Crystal; Space group; System; Functional; DOS within ~0.4 eV of E_F [states/eV per atom]
hexagonal BaGa₆Ni₄; P6̄m2, no. 187; neutral interstitial H atom (Hᵢ), 33-atom supercell; r2SCAN+rVV10; 0.374